Pt (Fm-3m), I trapped at a vacancy, I next to 12 Pt | r2SCAN (remark: run without spin, though r2SCAN would give the crystal moments) | minimum I-Pt distance: 2.84 Å | I–vacancy distance (vacancy on the nearest ideal Pt site): 0.00 Å